Simulation summary

compound & symmetry & system & theory & remark & result \\
\hline
Sr2NiZnN & P4/mmm & - & MACE-MPA-0 (machine-learned potential) & - & enthalpy of formation -0.4 eV per atom \\
ordered ZnSe0.8Te0.2 & R3m, No. 160 & - & Stillinger-Weber (force field) & - & minimum optical phonon frequency ω_min at the Γ point (imaginary modes negative) 39.86 1/cm \\
BaPdInSi2 & I4mm, No. 107 & - & r2SCAN & - & DOS within ~0.2 eV of E_F 0.324 states/eV per atom; orientationally averaged unscreened plasma frequency 4.202 eV; Drude ħω_p (ab-plane component) 4.118 eV; ħω_p,c 4.365 eV; directionally averaged resistivity–mean free path product 21.14 10⁻¹⁶ Ω m²; ρλ figure of merit for basal-plane transport 21.87 10⁻¹⁶ Ω m² \\
AgHg2InSe4 & I-42m & -1% biaxial strain in the (001) plane & LDA & - & average volume per atom 27 Å^3/atom \\
MnCo2In3 & P4/mmm, No. 123 & - & PBEsol & - & average volume per atom 15 Å^3/atom \\
Ca2SrHf2O7 & I4/mmm & - & PET-MAD-S 1.6 (machine-learned potential) & without LO-TO splitting & top zone-centre optical mode 772 1/cm \\
Pd2InSn & P4/mmm & - & WC & - & enthalpy of formation -0.5 eV per atom \\
ordered Zn0.75Hg0.25Se & Cm, No. 8 & - & Stillinger-Weber (force field) & - & v_t (polycrystal) 2.104 km/s; Debye characteristic temperature from elastic data 243.2 K \\
YLu2F3Br6 & C2/m, No. 12 & - & rev-vdW-DF2 & - & calculated electronic band gap 3.4 eV \\
NdSF & Cmme, No. 67 & - & PBEsol+U & - & total magnetic moment per atom 0.0 Bohr magnetons per atom \\
Rb2CdZn2O4 & C2/m & - & r2SCAN & - & average volume per atom 16 Å^3/atom \\
ordered Ba1.5Sr0.5SnS4 & C2, No. 5 & - & HISS & - & hole conductivity effective mass (directional harmonic mean) 0.740 m_0; energy of mixing ΔE_mix (reference states: Sr2SnS4 and Ba2SnS4, both in space group Ama2) -1.658 meV atom⁻¹ \\
RhCo7 & Fm-3m, No. 225 & - & HSE06 & - & incompressibility 188 GPa \\
LaScNi2Sn2 & P-3m1 & at 3 GPa & PBEsol & - & minimum optical phonon frequency ω_min at the Γ point (imaginary modes negative) 94.97 1/cm \\
Sn2GeSTe2 & P3m1 & at 4 GPa & PET-MAD-S 1.6 (machine-learned potential) & - & lattice thermal conductivity (κ_xx + κ_yy + κ_zz)/3 at 300 K 1.410 W m-1 K-1; κ_L perpendicular to c at 300 K 1.380 W m-1 K-1; lattice thermal conductivity κ_L along c at 300 K 1.470 W m-1 K-1; isotopically pure lattice thermal conductivity κ_pure at 300 K, averaged over x, y and z 1.413 W m-1 K-1 \\
ZnHgTe2 & P3m1 & -3% biaxial strain in the (11-20) plane & HSE06 & - & calculated electronic band gap 0.8 eV \\